formula, method, remark, electron barrier height [eV], hole barrier height [eV]
"tetragonal TiAl3(001)/monoclinic Cu2GeS3(010) Schottky contact, fit 2", r2SCAN+rVV10 with HSE06 band edges, this method failed a lab check: a barrier's change between two metals on one substrate, 0.292, 0.938